First-principles data

TaNi2Be (space group P63/mmc), (11-23) surface, no spin
functional: DFT (PBEsol)
work function: 4.41 eV